Computed values

| formula | symmetry | case | functional | result |
|---|---|---|---|---|
| Si2CNF | Cmc21 | - | a learned potential, which relaxed it where DFT didn't | volume, as a learned potential alone relaxes it 11.09 Å³ per atom; formation energy, as a learned potential alone relaxes it -1.356 eV per atom; energy above rivals, as a learned potential alone relaxes it 84 meV per atom |
| tetragonal FeClF2 | P42_12 | - | r2SCAN+rVV10 | calculated band gap 2.02 eV |
| Cs2GeS3 | C2/m | - | r2SCAN+rVV10 | magnetic moment 0.00 μB/atom |
| hexagonal YNi3B2 | P6/mmm | - | r2SCAN | bulk modulus 202 GPa |
| trigonal BaGaSiH | P-3m1 | - | r2SCAN | density 4.69 g/cm³; energy above competing phases 11 meV/atom; cohesive energy 3.49 eV/atom |
| hexagonal TaReTe2 | P-6 | - | r2SCAN+rVV10 | formation energy -0.20 eV/atom |
| orthorhombic SrNi5Ge3 | Cmcm | spin-unpolarized | r2SCAN | formation energy -0.43 eV/atom |
| SrMgTiO4 | I-4 | - | r2SCANh | calculated least direct gap 6.19 eV; density 3.54 g/cm³; energy above competing phases 203 meV/atom |